Crystal, Case, Method, Remark, Transition level above valence band of 4H-SiC (0/-1) [eV]
O vacancy with added F near the interface of SiO2 on the polar faces of 4H-SiC (model 3), "0.8 Å into the amorphous SiO2 from interface 1, the Si face, (0001), of 4H-SiC against SiO2", r2SCAN, one site in one model; the passivant doesn't stay bonded at the defect; the same calculation in HSE06 missed its lab check, 1.89